Calculations on P4/mmm MnGa(001) on Fm-3m CaS(100) with r2SCAN+rVV10 yield a shortest distance across of 3.16 Å.

With r2SCAN+rVV10, we obtain for Pt(111) [Fm-3m] on an Al$_2$O$_3$(11-23) [R-3c] substrate, coincidence cell 2 a shortest distance across of 2.19 Å and an interface dipole of 1.53 eV.

Calculations on P-3m1 CaI2(0001) on Fd-3m Si(111) with r2SCAN+rVV10 yield a shortest distance across of 3.76 Å.

Calculations on YH$_2$(111) [Fm-3m] on an AlN(10-10) [P6$_3$mc] substrate with r2SCAN+rVV10 yield a shortest distance across of 1.66 Å and an interface dipole of -0.0389 eV.

Calculations on LiPb(01-12) [R-3m] on a Ta$_2$O$_5$(100) [C2/c] substrate with r2SCAN+rVV10 yield a shortest distance across of 1.89 Å and an interface dipole of -0.554 eV.

Calculations on Al(110) [Fm-3m] on a ZnGa$_2$O$_4$(110) [Fd-3m] substrate, coincidence cell 3 with r2SCAN+rVV10 yield a shortest distance across of 1.83 Å and an interface dipole of 0.137 eV.

With r2SCAN+rVV10, we obtain for HfRu(110) [Pm-3m] on a C(110) [Fd-3m] substrate, coincidence cell 3 a shortest distance across of 2.08 Å.

With r2SCAN+rVV10, we obtain for GaAsO$_4$(01-12) [P3$_1$21] on a GeO$_2$(10-11) [P3$_1$21] substrate a shortest distance across of 1.78 Å.